Calculated properties

We ran MACE-MPA-0+D3(BJ) (machine-learned potential) on ordered GaSb$_{0.25}$As$_{0.75}$ (space group P$\bar{4}$3m) and found that its formation energy from the elements is -0.25 eV atom⁻¹.
When Nb4TaC5 (space group Amm2) is calculated with PET-MAD-S 1.6 (machine-learned potential), the formation energy from the elements is -0.34 eV atom⁻¹.
We ran GGA-PBEsol on HLi$_4$P (space group I4$_1$/a) and found that its formation energy from the elements is -0.53 eV atom⁻¹.
When AlIn$_5$O$_{12}$W (space group P1) is calculated with GGA-PBE, the formation energy from the elements is -1.84 eV atom⁻¹.